Simulation summary

## 2H-barium nickelate in P6_3/mmc
DD-PBE0 results
calculated widest gap in the density of states around EF: 3.249 eV
calculated occupied-unoccupied gap: 3.249 eV

## Pd2NiTe6(10-10) surface in P-31m, d_slab = 6.0 Å
PBEsol+DMFT results
largest screened d-shell local moment in the paramagnetic phase: 0.048 Bohr magnetons
largest instantaneous d-shell magnetic moment: 1.025 Bohr magnetons
quasiparticle mass renormalization: 1.038

## Ti4TaRu(010) surface in C2/m, d_slab = 4.5 Å
r²SCAN results
surface energy σ: 2.2 J/m2

## ordered Hg0.8Zn0.2Se0.8Te0.2 in Imm2
PET-OMAD-S (machine-learned potential) results
E_form: -0.3 eV/atom

## La6MnRu11Sb12 in Cmm2
AM05 results
DOS within ~0.4 eV of EF: 0.685 states/eV per atom
degree of spin polarisation around EF: -9.04 %
highest spin magnetic moment among all atomic sites: 3.281 Bohr magnetons

## Ru2RhCo3Al6 in Pm, neutral Al-on-Ru antisite (site 1 of 2), 36-atom cell
HISS results
DOS within ~0.4 eV of EF: 0.137 states/eV per atom

## Ag12Zn3Ga in P4/mmm, neutral point defect Ag_Zn (site 1 of 2), 32-atom cell, μi = μi(pure element)
r2SCAN+SOC results
remark: doubtful: it includes the strain energy of another functional's geometry
formation enthalpy: 0.0 eV

## CoNiMn2 in P4/mmm
r²SCAN results
V/N: 12 Å³ per atom

## W3Mo2Ni in Amm2
r²SCAN results
V/N: 15 Å³ per atom

## copper(I) hexafluoroantimonate in Fm-3m, point defect Sn_Sb, site fraction 1/4
HSE06 results
DOS within ~0.4 eV of EF: 0.101 states/eV per atom
degree of spin polarisation around EF: -95.11 %
cell spin magnetic moment: 1 Bohr magnetons
highest spin magnetic moment among all atomic sites: 0.368 Bohr magnetons

## FrLi2As(010) surface in Pmmn, d_slab = 17.6 Å
r2SCAN+D3(BJ)+SOC results
surface energy σ: 0.4 J/m2

## TiS2 in I41/amd, Se substituting for S, 1 in 32
HSE06 results
remark: doubtful: the cells may differ in a second way, such as a distortion that only some of them made, so their differences needn't come from the stated change
energy of substitution: 0.2 eV

## ScBiS3(100) surface in P2_1/m, d_slab = 12.2 Å
r²SCAN results
IP: 6.8 eV

## Ta3Ge2 in P4/mbm, neutral point defect C_i, Ge-rich environment, 30 atoms per supercell
r2SCAN+D3(BJ)-ATM results
formation enthalpy: 0.7 eV

## BaSr2Ag6 in P6/mmm, (10-10) surface, 14.2 Å film
r²SCAN results
work function φ: 3.2 eV

## ordered GdNi4Si0.5Ge0.5 in Immm
PBEsol+SOC results
total magnetic moment per atom: 1.2 μB per atom

## Ti2NiPd3Si2Ge2 in C2
MS-PBEl results
DOS within ~0.4 eV of EF: 0.574 states/eV per atom

## Mn2Hg5, (100) film, about 10 Å thick, with Ag for the outermost Hg
PBEsol+DMFT results
largest screened d-shell local moment in the paramagnetic phase: 3.803 Bohr magnetons
largest instantaneous d-shell magnetic moment: 3.864 Bohr magnetons

## Cd2HgSeTe2 in P3m1, neutral point defect V_Cd (next to 4 Se), periodic cell with 36 atoms
r2SCAN+D3(BJ) results
remark: doubtful: the moment doesn't fit the electron count, so bands are partly filled on this k-mesh
calculated widest gap in the density of states around EF: 0.483 eV
calculated occupied-unoccupied gap: 0.000 eV

## ordered Mg0.25Hg0.25Zn0.5Se in Cm
r2SCAN+D4 results
electron band mass: 0.12 m0

## V6PtGa in Pm-3, neutral point defect Vac_Pt, periodic cell with 32 atoms
HSE06 results
DOS within ~0.4 eV of EF: 0.870 states/eV per atom

## Na2LiTlCl6 in R3, neutral point defect Li_Tl, periodic cell with 40 atoms
rMS-RPBEl results
calculated widest gap in the density of states around EF: 3.985 eV
calculated occupied-unoccupied gap: 1.670 eV

## ordered SnSi1.5Ge1.5C in I-4m2
PBEsol results
Debye temperature derived from elastic moduli: 348.5 K

## MgMnSi(100) surface in P4/nmm, d_slab = 5.7 Å
LDA results
work function φ: 4.2 eV